Simulation summary

RbCdIrCl6 (P312) by TM => V/N 29.3 Å³/atom
V2Cu2C (R-3m), on the lattice of V2Pd2C by DFT-r2SCAN => average distance from each atom to its closest neighbor 2.264 Å, average distance from the Cu site to its 12 nearest neighbors 2.777 Å
SnCdLi$_2$S$_3$Se (Cm) by optB86b-vdW => CBM effective mass 0.22 m_0
OsAgCsO$_4$ (I-4) by r2SCAN+D3(BJ) (remark: without LO-TO splitting) => highest phonon wavenumber at q = 0 (without LO–TO splitting) 870 cm^-1
A15 trivanadium silicide (Pm-3n), -1% uniaxial strain along [110] by DFT-HSE06 (remark: without LO-TO splitting) => highest phonon wavenumber at q = 0 (without LO–TO splitting) 362 cm^-1
AuPd$_3$ (I4/mmm) by PET-OMat-S (machine-learned potential) => lowest zone-center optical phonon frequency (negative if imaginary) 115.6 cm^-1
ZnCd$_5$S$_5$Te (Cm) by DFT-r2SCAN => ρ 5.395 g/cm³, average distance from each atom to its closest neighbor 2.492 Å, cell parameter a 20.22 Å, b-axis length 3.879 Å, cell parameter along the c axis 7.372 Å, β (conventional cell) 103.0 degrees
Ga$_2$AlZn$_3$Y$_6$ (Immm) by PET-OMat-S (machine-learned potential) (remark: without LO-TO splitting) => highest phonon wavenumber at q = 0 (without LO–TO splitting) 246 cm^-1
ordered ZnSe$_{0.5}$Te$_{0.5}$ (I-42d) by PET-OMat-S+D3(BJ) (machine-learned potential) (remark: without LO-TO splitting) => highest phonon wavenumber at q = 0 (without LO–TO splitting) 215 cm^-1
SnIrTe (P2$_1$/c) by PET-OMat-S (machine-learned potential) => V/N 23.2 Å³/atom
InGaAl3As5 (R3m) by PET-MAD-S 1.6 (machine-learned potential) => bulk modulus B$_0$ 64 GPa
ZrS3 (P21/m), +3% uniaxial strain along [010], other dimensions held by GFN1-xTB (tight binding) (remark: doubtful: it relaxed to a cell whose proportions differ from the given one's by over 8%) => calculated minimum direct energy gap 1.202 eV; vs lab value: unstrained ZrS3 (ZrSe3 type, P21/m): smallest direct gap 2.57 eV (single crystal, E perpendicular to b, optical absorption)
Mo3Si4 (I4/mmm) by PET-OMat-S (machine-learned potential) => enthalpy of formation -0.44 eV per atom
In$_2$Te (R-3m) by BLYP => V/N 41.8 Å³/atom
Ge3S2Se3Te (P3m1) by r2SCAN+rVV10 => enthalpy of formation -0.16 eV per atom
Cd$_2$Al$_4$Ca$_3$ (P-62m) by r2SCAN+rVV10 => V/N 23.2 Å³/atom
MgSiO3 post-perovskite (Cmcm), -2% uniaxial strain along [010] by DFT-PBEsol => lowest zone-center optical phonon frequency (negative if imaginary) 222.9 cm^-1, isotropic average of the lattice thermal conductivity tensor at room temperature 18.45 W/(m·K), directionally averaged lattice thermal conductivity at room temperature without isotope scattering 18.82 W/(m·K); vs lab value: unstrained MgSiO3 (enstatite, Pbca): thermal conductivity 4.47 W/(m K) (293 K)
WSnS$_3$Se (P3m1) by DFT-HSE06 => calculated band gap 0.00 eV
PtZrHfS$_6$ (P3m1) by HSE06+D3(BJ) => c$_{13}$ 16.75 GPa, c$_{33}$ 52.53 GPa, c$_{44}$ 20.97 GPa, Poisson's ratio (Voigt–Reuss–Hill average) 0.208
delafossite copper gallium oxide (R-3m), at 10 GPa by PBEsol+U => average high-frequency dielectric constant 5.223, direction-averaged n(0) 2.285, n$_e$ − n$_o$ -0.175
BiSn$_3$In$_2$Au$_4$Sb$_2$ (I-42m) by DFT-r2SCAN => enthalpy of formation -0.05 eV per atom
Sn$_7$Ge$_3$PbSi (P3m1), at 3 GPa by DFT-PBEsol => density of states N(E) averaged over approximately E$_F$ ± 0.4 eV 0.099 states/eV per atom
Sc$_2$SbTe (R-3m) by PET-OMat-S (machine-learned potential) (remark: without LO-TO splitting) => highest phonon wavenumber at q = 0 (without LO–TO splitting) 209 cm^-1
Cs$_2$SCl$_4$Br$_2$ (I4/mmm) by DFT-r2SCAN => V/N 31.9 Å³/atom